First-principles data

Crystal & System & Theory & Remark & Result \\
\hline
bare W(110) & pentakis(dimethylamido)tantalum adsorbed on a full inhibitor layer of aniline (bound by aniline → C6H6N* + ½ H2; 2.7 per nm²), less one molecule per cell,, 1.48 nm² cell & transition-state theory on rev-vdW-DF2//r2SCAN+rVV10 & not checked against measurements; with estimated vibrations & Arrhenius E_des for intact molecular desorption at 250 °C 0.83 eV; log10 of the molecular desorption rate constant in s⁻¹ at 150 °C 9.8; log10 of the molecular desorption rate constant in s⁻¹ at 250 °C 11.7; log10 of the molecular desorption rate constant in s⁻¹ at 350 °C 12.9 \\
amorphous HfO2 with 6.7 OH per nm² & reaction [C5HF6O2]* + HfCl4 → Cl* + [C5HF6O2]HfCl3* at a full inhibitor layer of hexafluoroacetylacetone (enol) (bound by Hhfac + OH* → C5HO2F6* + H2O; 2.5 per nm²), less one molecule per cell,, 1.19 nm² cell & rev-vdW-DF2//r2SCAN+rVV10 & not checked against measurements; in the adsorbed product the ligand only bridges to the surface; one patch of a glass that a learned potential made; the reference layer relaxed to a lower form & energy change of reaction from isolated reactants to adsorbed products -0.94 eV \\
TiN(111), with a full layer of O in the places of the next N, and H on one O in three, carrying the product of O-H* + CoCp2 → O-Co(C5H5)* + CpH & H2 adsorbed, surface cell area 0.93 nm² & optB88-vdW//r2SCAN+rVV10 & not checked against measurements; the precursor's own reaction is doubtful & adsorption energy for molecular (undissociated) adsorption, negative if favourable -0.14 eV \\